DFT results

Calculations on orthorhombic Pca2₁ ZrO2 (coherent (nucleation-free) switching with polar-spacer role reversal, (011) film, -3% biaxial strain) with GGA-PBEsol (remark: the same calculation in r2SCAN+rVV10 missed its lab check; real films switch at far lower fields) yield a theoretical intrinsic coercivity from the steepest slope of the polarization-reversal path, forward of 8.1 MV/cm and an ideal coercive field from the steepest point of the switching energy profile, backward of 8.1 MV/cm.